Within GW (G0W0@HSE06), trigonal S2Se2Te2W3 (space group P3m1) (at 1 gigapascals) is found to have a calculated band gap of 1.09 eV. rhombohedral C2CdMgO6 (space group R-3) (cell parameters taken from MgFeC2O6) was studied in HSE06, where its calculated band gap equals 6.21 eV.